Simulation summary

| formula | symmetry | case | theory | remark | result |
|---|---|---|---|---|---|
| Ag2MgP2S6 | C2/c, #15 | - | r²SCAN | - | strongest infrared line 554 cm-1; strongest infrared line's intensity 844 km/mol; total infrared intensity 3078 km/mol; highest polar longitudinal frequency 582 cm-1 |
| magnesium tantalate | Pbcn, #60 | T/K = 300 | r²SCAN | - | median free path (heat carriers) 56 nm; median speed (heat carriers) 2.7 km/s; median lifetime (heat carriers) 18 ps |
| chromium carbodiimide | R-3c, #167 | - | r²SCAN | - | vibrational free energy (50 K) 117 meV/atom; vibrational free energy (100 K) 116 meV/atom; vibrational free energy (200 K) 111 meV/atom; vibrational free energy (298 K) 101 meV/atom; vibrational free energy (600 K) 38 meV/atom; vibrational free energy (1000 K) -93 meV/atom |
| CaMoN3 | C2/m, #12 | T/K = 300 | r²SCAN | - | lattice thermal conductivity (a) 5.2 W/(m K); lattice thermal conductivity (b) 10 W/(m K); lattice thermal conductivity (c) 7.1 W/(m K) |
| MgSnAsP | I2_12_12_1, #24 | - | r2SCAN+SOC | - | undoped Seebeck coefficient (900 K) -430 μV/K |
| titanium trisulfide | P2_1/m, #11 | - | r2SCAN+rVV10 | - | rms displacement at 298 K (Ti, a) 0.091 Å; rms displacement at 298 K (Ti, b) 0.067 Å; rms displacement at 298 K (Ti, c) 0.084 Å; rms displacement at 298 K (S, a) 0.095 Å; rms displacement at 298 K (S, b) 0.098 Å; rms displacement at 298 K (S, c) 0.100 Å |
| BaBPO5 | P3121 | holes | HSE06+SOC | - | highest power factor over relaxation time (300 K) 8.2 ×10¹⁰ W/(m K² s); highest power factor over relaxation time (600 K) 12 ×10¹⁰ W/(m K² s); highest power factor over relaxation time (900 K) 12 ×10¹⁰ W/(m K² s) |
| Ag2Pt3O8 | C2/m, #12 | - | r²SCAN | - | mean on site force constant (Ag) 68 N/m; mean on site force constant (Pt) 650 N/m; mean on site force constant (O) 221 N/m |
| yttrium disilicate | Pnma, #62 | p-type carriers | r2SCAN+SOC | - | Seebeck coefficient at 600 K (doping 1e+18 per cm³) 755 μV/K; Seebeck coefficient at 600 K (doping 1e+19 per cm³) 556 μV/K; Seebeck coefficient at 600 K (doping 1e+20 per cm³) 358 μV/K; Seebeck coefficient at 600 K (doping 1e+21 per cm³) 157 μV/K |
| La2CoInO6 | P21/c | - | r2SCAN+U | - | highest phonon frequency 669 cm-1; mean phonon frequency 317 cm-1; Debye temperature of the mean phonon frequency 609 K; widest phonon gap 43 cm-1; zero point energy 59.0 meV/atom; isochoric specific heat at 298 K 0.366 J/(g K) |
| CaSi7N10 | Pc, #7 | - | r²SCAN | - | largest shear thickness coupling k2 10.5 %; largest clamped film e31f 2.46 C/m²; largest harvesting figure 32.2 GPa |
| LiCaUF8 | I-4, #82 | - | r2SCAN+U | - | volume 13.6 Å³ per atom |
| Nd3TaO7 | Cmcm | - | r²SCAN | has imaginary modes; without LO-TO splitting | top optical phonon 873 cm⁻¹ |
| CuAu-ordered GaAlN2 | P-4m2 | - | r²SCAN | - | refractive indices for light polarised (across c) 2.194; refractive indices for light polarised (along c) 2.188 |
| Bi4Te5Se | C2/m | - | r2SCAN+SOC | The undoped crystal's own electrons and holes change the coefficient by 10 μV/K or more up to 10²¹ per cm³ at 300 K, up to 10²¹ at 600 K and up to 10²¹ at 900 K, and the second set's often at heavier doping and lower temperature too. Those values, of which some even have their sign reversed, hang on the overlap, and on giving electrons and holes the same relaxation time. r2SCAN can close a real gap. HSE06 gives these bands no gap | undoped conductivity over relaxation time (300 K) 28 ×10¹⁸ per Ω m s; undoped conductivity over relaxation time (600 K) 33 ×10¹⁸ per Ω m s; undoped conductivity over relaxation time (900 K) 40 ×10¹⁸ per Ω m s |
| ErSeI | Pmmn, #59 | - | r2SCAN+rVV10 | - | rms displacement along one axis at 0 K (Er) 0.036 Å; rms displacement along one axis at 0 K (Se) 0.043 Å; rms displacement along one axis at 0 K (I) 0.047 Å |